formula, symmetry, system, theory, remark, result
RhSi, Pnma, "randomly placed Rh vacancies, 3.0 per 100 lattice sites, or 6% of the Rh sites", r2SCAN on PBEsol geometries, -, density of states at the Fermi level 0.30 states/(eV atom)
CO-covered Si/Ti-terminated C54-TiSi2(131) (a < b < c setting), -, 1.11 nm² surface supercell, harmonic free energies on optB88-vdW//rev-vdW-DF2, "not checked against measurements; rough, and ignores reactions", "equilibrium coverage (200 °C, under 10 Pa of CO) 7.2 per nm²; equilibrium coverage (300 °C, under 10 Pa of CO) 0.9 per nm²; equilibrium coverage (400 °C, under 10 Pa of CO) 0.9 per nm²"
"isolated slab of 12 cation layers cleaved from bulk α-Al2O3 (corundum, R-3c) along the (10-10) plane", -, "planes indexed in a 4.8 × 4.8 × 13.0 Å lattice, strained by +2% along both in-plane axes, bare surfaces", r2SCAN+rVV10, not checked against measurements, "effective coordination number in cation layer 1 (counted from the surface, mean of both faces) 3.8; effective coordination number in cation layer 2 (counted from the surface, mean of both faces) 5.4; effective coordination number in cation layer 3 (counted from the surface, mean of both faces) 5.7; effective coordination number in cation layer 4 (counted from the surface, mean of both faces) 5.7; effective coordination number in cation layer 5 (counted from the surface, mean of both faces) 5.8; effective coordination number in cation layer 6 (counted from the surface, mean of both faces) 5.8"
Sr3Ge2N2, P21/m, "r2SCAN structure, axes b < a < c", LAK + Boltzmann transport with a constant relaxation time, "the same calculation in r2SCAN missed its lab check on Hall coefficients for a constant mean free path; so anisotropic that a polycrystal's value can lie far from the mean; numerically unsure, as it hardly conducts in one direction", ordinary weak-field Hall coefficient at 295 K (negative if electron-like) (averaged over directions) 3.99 ×10⁻¹⁰ m³/C
"hydroxylated monoclinic HfO2(-111), with 2.3 terminal OH and 2.3 bridging OH per nm²", -, "C atom (in C2H6HfO2; bonded to 3 H and O; C-O 1.43 Å) of the adsorbed product of the step O-H* + O-Hf(OMe)3* → (O)2Hf(OMe)2* + MeOH (earlier: Hf(OMe)4 monomer binds at O-H and loses OMe as MeOH), coverage 0.76 per nm²", r2SCAN+rVV10, the product may have lower forms, shortest bond length C-H 1.09 Å; longest bond length C-H 1.10 Å; height above the adsorbate-free surface's top heavy atom 1.2 Å
gaseous SiF4, -, name: silicon tetrafluoride, B2GP-PLYP-D3(BJ)//ωB97X-D3(BJ), -, vertical ionization energy 16.01 eV; adiabatic ionization energy 15.37 eV
antiparallel bilayer of SnSe2 on HfSe2 in AbC CbA stacking, -, "bottom-up stacking notation, uppercase anions, strained into a commensurate 1×1 cell", DFT-LDA, not checked against measurements, energy relative to AbC AcB stacking 75.39 meV per unit cell; interlayer spacing between the facing atomic planes 3.547 Å; electrostatic potential step (vacuum above minus below) 62.8 mV
gaseous InMe(dmp), -, name: (3-dimethylaminopropyl)(methyl)indium, ωB97M-V without VV10//ωB97X-D3(BJ), not checked against measurements, mean static electronic polarizability 19.9 Å³